Calculations on MoTi3 in Fm-3m, cubic with EAM (force field) yield a volume of 17.2 A^3/atom.
With DFT (PBEsol), we obtain for KN3 (11-20) in R-3m, rhombohedral (film thickness 6.2 Å) a CBM depth below vacuum of 0.97 eV.
With MACE-MPA-0 (machine-learned potential), we obtain for La5Ca (110) in P4/mmm, tetragonal (film thickness 7.7 Å) a specific surface energy of 0.59 J/m^2.
Calculations on Pd4HfSc3 in R-3m, rhombohedral with SevenNet-0 (machine-learned potential) yield an elastic stiffness constant C44 of 9.84 GPa, a Poisson's ratio νH in the Hill approximation of 0.466, a polycrystalline P-wave velocity of 3.911 km/s, a S-wave velocity of the polycrystalline material of 0.986 km/s and an elastic Debye temperature θD of 127.0 K.
Calculations on Sc substituting for Ta in TaSi3C4 in Amm2 (1 in 4) with DFT (PBEsol) yield a density of states within about 0.4 eV of the Fermi energy of 0.202 states/eV per atom.
Calculations on the neutral Ta vacancy in a sheet of NiPdTaTe3 (36-atom host supercell) with HSE03 yield a density of states within about 0.4 eV of the Fermi energy of 0.410 states/eV per atom.
With HISS, we obtain for ZnCo4 (110) in I4/m, tetragonal (film thickness 11.8 Å) (remark: doubtful: the cells may be in different spin or electronic states, so their differences needn't come from the stated change) a total magnetic moment per atom of 1.47 μB/atom.
Calculations on CaPbCu2As2F2 in Imma with DFT-LDA yield a density of states within about 0.4 eV of the Fermi energy of 0.379 states/eV per atom.
With optPBE-vdW, we obtain for a neutral Ba self-interstitial in Sr7Ba2 in P-3m1, trigonal (Ba-rich limit, 36-atom supercell) (remark: doubtful: it includes the strain energy of another functional's geometry) a defect formation energy of 1.24 eV.
Calculations on Zn6TiZr5 in Cmmm, orthorhombic with SevenNet-0 (machine-learned potential) (remark: doubtful: it relaxed to a cell whose proportions differ from the given one's by over 8%) yield a volume of 18.1 A^3/atom.
Calculations on Cd3Mg2Se2Te3 (010) in Cm, monoclinic (film thickness 4.5 Å) with BEEF-vdW (remark: doubtful: it includes the strain energy of another functional's geometry) yield a specific surface energy of 0.28 J/m^2.
With MACE-MPA-0 (machine-learned potential), we obtain for AuPd2V in R3m, rhombohedral a volume of 15.7 A^3/atom.